At the r²SCAN level, the (102) surface of FeB-type MnB [Pnma] shows a specific surface energy of 2.91 J/m2.
At the r²SCAN level, the (021) facet of beta-Zn$_2$V$_2$O$_7$ shows a specific surface energy of 0.55 J/m2.
According to r²SCAN, the (120) surface of FeCo2B [Pnma] has a specific surface energy of 2.82 J/m2.
At the r²SCAN level, the (112) facet of Cu$_2$MnSiTe$_4$ [I$\bar{4}$2m] (remark: may be polar) shows a specific surface energy of 0.44 J/m2.
At the r²SCAN level, the (001) facet of orthorhombic Fe$_3$B [Pnma] shows a specific surface energy of 2.64 J/m2.
At the GGA-PBEsol level, the (211) surface of B2 ScAl [Pm-3m] shows a specific surface energy of 1.58 J/m2.
At the r²SCAN level, the (10$\bar{2}$) facet of Magnéli phase V$_5$O$_9$ [P$\bar{1}$] shows a specific surface energy of 0.93 J/m2.
At the r²SCAN level, the (0001) facet of kagome FeSn shows a specific surface energy of 1.02 J/m2.
According to r²SCAN, the (110) facet of Cd$_2$Ge$_2$Sb$_3$N [C2] has a specific surface energy of 0.43 J/m2.
According to r2SCAN+rVV10, the (110) facet of Cd$_3$ZnTe$_4$ [I$\bar{4}$2m] has a specific surface energy of 0.39 J/m2.
According to r2SCAN+rVV10, the (100) facet of Rb$_6$Au$_2$Se [Immm] has a specific surface energy of 0.24 J/m2.
At the r2SCAN+rVV10 level, the (110) surface of CaSnSe2 [P4/mmm] shows a specific surface energy of 0.46 J/m2.